First-principles data

Task: estimate the PBEsol+D3(BJ) result for Mg₂ZnCd₂O₅ (Cm) (remark: doubtful: it includes the strain energy of another functional's geometry).
Answer: Mg₂Zn₃O₅–Mg₂Cd₃O₅ mixing energy (Imm2 endmembers as reference) 2.378 meV/atom